DFT results

| formula | space group | case | theory | result |
|---|---|---|---|---|
| Sc$_4$Sb$_3$AsO$_{12}$ | R3m | - | PBEsol | calculated bandgap 3.35 eV |
| WTe$_2$ | - | isolated sheet | r2SCAN | ionization potential 4.85 eV |
| ordered GaP$_{0.8}$Sb$_{0.2}$ | Cm | cadmium replacing gallium (site 3 of 5), 1/15 substitution | HSE06 | calculated widest DOS gap near the Fermi level E$_F$ 0.723 eV; calculated ε(lowest unoccupied) − ε(highest occupied) 0.000 eV |
| LaLu$_3$Co$_2$Sn$_5$ | Cm | - | BLYP | density of states N(E) averaged over approximately E$_F$ ± 0.4 eV 0.607 states/eV per atom |
| MgTiPd | P4/nmm | tantalum replacing titanium, 1/8 substitution | r2SCAN | energy of substitution 0.33 eV |
| K$_4$In$_4$AsP$_3$ | P1 | - | HSE06 | density 3.644 g/cm3; average nearest-neighbor distance ⟨d$_{NN}$⟩ 2.851 angstrom; lattice constant a 5.893 angstrom; lattice parameter b 8.419 angstrom; lattice constant c 8.859 angstrom; P–neighbour distance averaged over the 3 closest atoms 2.653 angstrom |
| SrCuMnGe$_2$ | I$\bar{4}$m2 | - | PET-OMat-S (machine-learned potential) | shear modulus (VRH average) 42.94 GPa; VRH Young's modulus 105.2 GPa; elastic stiffness constant C$_{11}$ 122.8 GPa; elastic stiffness constant C$_{12}$ 22.13 GPa; elastic stiffness constant C$_{13}$ 44.26 GPa; elastic stiffness constant C$_{33}$ 106.3 GPa |
| Ba3SrSn2Te6 | P1 | - | r2SCAN | reciprocal of the direction-averaged inverse hole effective mass 0.722 m0 |
| ZrTiMnRu | F-43m | - | PBEsol+DMFT | maximum PM-phase persistent d-shell moment 0.555 μB; maximum instantaneous local moment of a d shell 1.980 μB; quasiparticle mass enhancement factor m*/m$_b$ 1.410 |
| orthorhombic BiMnO$_3$ | - | (001) face, 10.8 Å thin film | BEEF-vdW | density of states N(E) averaged over approximately E$_F$ ± 0.2 eV 0.095 states/eV per atom; near-E$_F$ spin polarization 100 %; maximum site-projected spin moment 3.660 μB |
| ScSi | Pnma | - | HSE12 | density of states N(E) averaged over approximately E$_F$ ± 0.4 eV 0.312 states/eV per atom |
| Co$_2$Ge | P4/nmm | - | PBEsol | density of states N(E) averaged over approximately E$_F$ ± 0.2 eV 1.185 states/eV per atom; near-E$_F$ spin polarization -70.35 %; maximum site-projected spin moment 0.987 μB |